Computed values

| Compound | System | Functional | Remark | ¹¹⁵In NMR quadrupolar coupling parameter C_Q [MHz] |
|---|---|---|---|---|
| a-InGaZnO4 (cooling rate 270 K/ps) | In atom (bonded to 6 O; 3.70 Å from the defect) at an O vacancy (charge +2; the missing O was bonded to 3 In and 1 Ga; nearest metals In at 2.2 Å, In at 2.3 Å, Ga at 2.3 Å, In at 2.7 Å and In at 3.4 Å) | HSE06 on r²SCAN geometries | such values missed their lab check, which had only other elements; a learned potential made the glass; the structure isn't a minimum in HSE06; the sign means little, as η is near 1 | -295 |